Simulation summary

Within rev-vdW-DF2, the reaction Zr(CH3)2Cp2* + H* → Zr(CH3)Cp2* + CH4* on Si-terminated ZrSi2(021) (axes c < a < b) (remark: this method puts whole depositions too far uphill) is found to have a reaction energy with each species adsorbed separately of -0.44 eV.

the reaction AlH(iPr-amd)* → AlH* + iPr-amd* on Al/Cu-terminated θ-CuAl2(101) (iPr-amd: N,N'-diisopropylacetamidinate) was studied in rev-vdW-DF2, where its transition-state Al–N bond length for the bond being broken equals 2.88 Å, its absolute value of the transition-state imaginary frequency, frozen slab equals 68 cm^-1, its net Bader charge on the adsorbate in the activated complex equals -0.45 e and its ZPVE correction to the forward barrier height equals -0.03 eV.

Within PBEsol on r2SCAN+rVV10 geometries, a shorted capacitor of polar (Pca21) Hf0.5Zr0.5O2 (111) between Pt(111) electrodes (6 cation planes thick, ordered alloy, fcc Pt strained to fit the film, abrupt single-domain model, polarization counted from cubic fluorite, with La in place of all the outermost cations and 1/2 O removed for each outermost cation at its top interface, polarized toward the top interface) (remark: not checked against measurements; an electrode reconstructed) is found to have an out-of-plane E-field in the film (negative if depolarizing) of 3.5 MV/cm.

an unsupported 8-cation-layer (101) slab cleaved from ferroelectric o-HfO2 (Pca21) (polar axis c, with 4 H2O taken up on each face per 36 Å² cell) was studied in one-shot HSE06 on r2SCAN+rVV10 orbitals and geometries (remark: this method missed its lab check; it may have no barrier to the lower form; some molecules are loosely bound and turn easily; sensitive to the arrangement of H; only metastable; the k-mesh can miss a band edge), where its ionization energy from the bulk VBM at the negative polar surface equals 7.60 eV.